First-principles data

crystal; symmetry; case; functional; γ_surf [J/m2]
ScTiN2; I4_1/amd; (100) facet; r2SCAN; 1.40
Cs2NbI4F2; I4/mmm; (112) facet; r2SCAN+rVV10; 0.15